[r2SCAN+U] NbVO4 [I41md], V 2p3/2 core level: binding energy relative to the valence band maximum = 514.60 eV
[r2SCAN with spin–orbit coupling] LiTaO3 [P-1], electrons (remark: The electrons are so heavy that they may hop rather than move in bands, which the calculation assumes): Seebeck coefficient S at room temperature and doping concentration 1e+18 cm⁻³ = -788 μV/K, Seebeck coefficient S at room temperature and doping concentration 1e+19 cm⁻³ = -590 μV/K, Seebeck coefficient S at room temperature and doping concentration 1e+20 cm⁻³ = -392 μV/K, Seebeck coefficient S at room temperature and doping concentration 1e+21 cm⁻³ = -196 μV/K